First-principles data

| Formula | Space group | Case | Functional | Remark | Result |
|---|---|---|---|---|---|
| cubic Co | Fm-3m | one phosphorus atom captured by a single vacancy, FM order, equilibrium vacancy population, PH3/H2 mixture at 1 bar per gas, ignoring compound formation | RPBE | not checked against measurements; beyond the dilute limit, so only a formal value | log10 of the solubility in P atoms per host atom (100 °C) 6.6; log10 of the solubility in P atoms per host atom (400 °C) 4.4; log10 of the solubility in P atoms per host atom (800 °C) 3.5 |
| cubic HfN | Fm-3m | point defect P_i, kick-out configuration with P on the N site, in equilibrium with 1 bar PH3 and 1 bar H2, provided no compound precipitates | r2SCAN meta-GGA | not checked against measurements; the small cell strains the interstitial, raising its energy | log10 of the solubility in P atoms per host atom (100 °C) -82.3; log10 of the solubility in P atoms per host atom (400 °C) -45.3; log10 of the solubility in P atoms per host atom (800 °C) -27.9 |
| cubic Ni | Fm-3m | point defect P_i, ferromagnetic phase, P2 pressure of 1 bar, in the absence of compound formation | PBEsol on rescaled RPBE geometries | not checked against measurements | log10 of the solubility in P atoms per host atom (100 °C) -6.8; log10 of the solubility in P atoms per host atom (400 °C) -6.0; log10 of the solubility in P atoms per host atom (800 °C) -5.6 |
| cubic Ta | Im-3m | point defect P_i, PH3/H2 atmosphere at 1 bar per gas, in the absence of compound formation | RPBE on rescaled r²SCAN geometries | not checked against measurements; beyond the dilute limit, so only a formal value | log10 of the solubility in P atoms per host atom (800 °C) -0.9 |